formula	space group	theory	remark	result
Ba2OHI	C2/m	MACE-MPA-0 (machine-learned potential)	-	GH 14.68 GPa; isotropic Young's modulus in the Voigt–Reuss–Hill (VRH) scheme 37.22 GPa; Hill-averaged Poisson ratio 0.267; longitudinal wave velocity of the polycrystalline aggregate 3.150 km s⁻¹; isotropic aggregate VS 1.776 km s⁻¹; ΘD (elastic) 189.6 K
Zr4Rh4SbAs3	P-43m	PET-MAD-S 1.6 (machine-learned potential)	-	GH 56.69 GPa; isotropic Young's modulus in the Voigt–Reuss–Hill (VRH) scheme 150.7 GPa; max. Γ phonon freq. (computed cell) 240.5 cm-1; ΔE_mix vs. F-43m ZrRhSb and F-43m ZrRhAs 10.55 meV/atom; Hill-averaged Poisson ratio 0.329; longitudinal wave velocity of the polycrystalline aggregate 5.262 km s⁻¹
BaSr2Mg3O6	C2	rigid-ion Morse (force field)	-	GH 23.21 GPa; isotropic Young's modulus in the Voigt–Reuss–Hill (VRH) scheme 62.72 GPa; max. Γ phonon freq. (computed cell) 685.6 cm-1; ΔE_mix vs. P3121 BaMgO2 and P3121 SrMgO2 -0.410 meV/atom; Hill-averaged Poisson ratio 0.351; longitudinal wave velocity of the polycrystalline aggregate 4.957 km s⁻¹
SrMg5In2	Immm	PET-OMat-S (machine-learned potential)	doubtful: it relaxed to a cell whose proportions differ from the given one's by over 8%	GH 17.08 GPa; isotropic Young's modulus in the Voigt–Reuss–Hill (VRH) scheme 43.38 GPa; Hill-averaged Poisson ratio 0.270; longitudinal wave velocity of the polycrystalline aggregate 4.002 km s⁻¹; isotropic aggregate VS 2.248 km s⁻¹; ΘD (elastic) 248.4 K
Ag4CuAl3	P2/m	EAM (force field)	-	GH 32.79 GPa; isotropic Young's modulus in the Voigt–Reuss–Hill (VRH) scheme 89.51 GPa; Hill-averaged Poisson ratio 0.365; longitudinal wave velocity of the polycrystalline aggregate 4.587 km s⁻¹; isotropic aggregate VS 2.115 km s⁻¹; ΘD (elastic) 279.7 K
Co2Pd3Ni	P3m1	EAM (force field)	-	GH 54.49 GPa; isotropic Young's modulus in the Voigt–Reuss–Hill (VRH) scheme 148.0 GPa; elastic constant C11 260.4 GPa; elastic constant C12 154.5 GPa; elastic constant C13 117.0 GPa; elastic constant C33 266.9 GPa
BaMgSi	Pnma	MACE-MPA-0 (machine-learned potential)	-	GH 18.16 GPa; isotropic Young's modulus in the Voigt–Reuss–Hill (VRH) scheme 46.89 GPa; Hill-averaged Poisson ratio 0.291; longitudinal wave velocity of the polycrystalline aggregate 4.061 km s⁻¹; isotropic aggregate VS 2.205 km s⁻¹; ΘD (elastic) 240.9 K
K5LiAs2	R-3m	PBEsol	-	GH 6.71 GPa; isotropic Young's modulus in the Voigt–Reuss–Hill (VRH) scheme 17.63 GPa; elastic constant C11 31.61 GPa; elastic constant C12 14.23 GPa; elastic constant C13 3.74 GPa; elastic constant C33 35.85 GPa